W_Ga point defect close to the interface of amorphous Al₂O₃ on amorphous InGa₃Zn₂O₈ (6.4 Å into the amorphous InGa3Zn2O8 from interface 1) was studied in r2SCAN (remark: one site in one model; shallow levels aren't counted; includes a wider rearrangement of the stack), where its equilibrium charge state over the entire bandgap of amorphous InGa₃Zn₂O₈ equals 3 e. Within HSE06, tin substituting for gallium together with added hydrogen near the amorphous HfO₂/amorphous InGa₃Zn₂O₈ interface (1.2 Å into the amorphous InGa3Zn2O8 from interface 1) (remark: one site in one model; shallow levels aren't counted; includes a wider rearrangement of the stack) is found to have an equilibrium charge state over the entire bandgap of amorphous InGa₃Zn₂O₈ of 2 e.